With PBE+D3(BJ), we obtain for Zn substituting for Cd in CdS in P-3m1 (1 in 18) (remark: doubtful: it includes the strain energy of another functional's geometry) a ΔE_sub of 0.17 eV.